First-principles data

Crystal & Symmetry & Functional & Direction-averaged hole mass m$_h$ (harmonic mean) [m_0] \\
\hline
YGa4N5 & I4/m & OFR2 & 0.416 \\